formula & symmetry & method & result \\
\hline
tetragonal La$_{2}$Ir$_{3}$AuGa$_{4}$ & P-4m2 & DFT (r2SCAN) & second-order elastic constant C$_{11}$ 149 GPa; second-order elastic constant C$_{12}$ 116 GPa; second-order elastic constant C$_{13}$ 124 GPa; second-order elastic constant C$_{33}$ 179 GPa; second-order elastic constant C$_{44}$ 43.7 GPa; second-order elastic constant C$_{66}$ 9.0 GPa \\
Y2GeO4(CO3) & P-1 & DFT (r2SCAN) & second-order elastic constant C$_{45}$ 11.6 GPa; second-order elastic constant C$_{46}$ 7.9 GPa; second-order elastic constant C$_{56}$ -0.1 GPa \\
tetragonal ZnAl$_{2}$ & I4/mmm & DFT (r2SCAN) & second-order elastic constant C$_{11}$ 141 GPa; second-order elastic constant C$_{12}$ 71.9 GPa; second-order elastic constant C$_{13}$ 60.8 GPa; second-order elastic constant C$_{33}$ 149 GPa; second-order elastic constant C$_{44}$ 34.6 GPa; second-order elastic constant C$_{66}$ 33.3 GPa \\
orthorhombic Y$_{3}$RuZn & Fmmm & DFT (r2SCAN) & second-order elastic constant C$_{11}$ 145 GPa; second-order elastic constant C$_{12}$ 33.5 GPa; second-order elastic constant C$_{13}$ 40.4 GPa; second-order elastic constant C$_{22}$ 89.6 GPa; second-order elastic constant C$_{23}$ 41.3 GPa; second-order elastic constant C$_{33}$ 106 GPa \\
orthorhombic La$_{2}$Au$_{3}$Ge & Pmm2 & DFT (r2SCAN) & second-order elastic constant C$_{11}$ 84.4 GPa; second-order elastic constant C$_{12}$ 64.5 GPa; second-order elastic constant C$_{13}$ 56.0 GPa; second-order elastic constant C$_{22}$ 158 GPa; second-order elastic constant C$_{23}$ 92.0 GPa; second-order elastic constant C$_{33}$ 154 GPa \\
monoclinic Au$_{4}$InSb & Cm & DFT (r2SCAN) & second-order elastic constant C$_{44}$ 6.2 GPa; second-order elastic constant C$_{55}$ 6.3 GPa; second-order elastic constant C$_{66}$ 5.3 GPa; second-order elastic constant C$_{15}$ 3.0 GPa; second-order elastic constant C$_{25}$ 0.0 GPa; second-order elastic constant C$_{35}$ -9.8 GPa \\
monoclinic MgZn$_{2}$Ga$_{8}$ & C2/m & DFT (r2SCAN) & second-order elastic constant C$_{11}$ 65.4 GPa; second-order elastic constant C$_{12}$ 49.3 GPa; second-order elastic constant C$_{13}$ 48.5 GPa; second-order elastic constant C$_{22}$ 93.6 GPa; second-order elastic constant C$_{23}$ 48.6 GPa; second-order elastic constant C$_{33}$ 59.2 GPa \\
Ba5SrS6 & C2/m & r2SCAN+rVV10 & second-order elastic constant C$_{44}$ 36.8 GPa; second-order elastic constant C$_{55}$ 36.8 GPa; second-order elastic constant C$_{66}$ 28.1 GPa; second-order elastic constant C$_{15}$ -12.2 GPa; second-order elastic constant C$_{25}$ 12.2 GPa; second-order elastic constant C$_{35}$ 0.0 GPa \\
monoclinic Ba$_{2}$CaMnO$_{6}$ & C2/c & r2SCAN+U & second-order elastic constant C$_{11}$ 191 GPa; second-order elastic constant C$_{12}$ 71.4 GPa; second-order elastic constant C$_{13}$ 79.5 GPa; second-order elastic constant C$_{22}$ 185 GPa; second-order elastic constant C$_{23}$ 85.5 GPa; second-order elastic constant C$_{33}$ 173 GPa \\
Ca2Ru3O8 & C2/m & DFT (r2SCAN) & second-order elastic constant C$_{46}$ 7.0 GPa \\
Cs8Fe2O7 & P21/c & r2SCAN+U & second-order elastic constant C$_{46}$ -1.2 GPa \\
Ba6Te2Se3S & C2/m & r2SCAN+rVV10 & second-order elastic constant C$_{44}$ 37.6 GPa; second-order elastic constant C$_{55}$ 18.3 GPa; second-order elastic constant C$_{66}$ 15.9 GPa; second-order elastic constant C$_{15}$ 9.8 GPa; second-order elastic constant C$_{25}$ -5.4 GPa; second-order elastic constant C$_{35}$ -4.7 GPa \\